Compound; Space group; Functional; Plasma frequency [eV]; Rms Fermi velocity [×10⁵ m/s]; Resistivity times mean free path [×10⁻¹⁶ Ω m²]; Lowest plasma frequency [eV]; Highest plasma frequency [eV]; Resistivity times mean free path along best axis [×10⁻¹⁶ Ω m²]
Al12Mg16Si; Cm; r²SCAN; 3.69; 5.36; 21.6; 3.56; 3.92; 19.6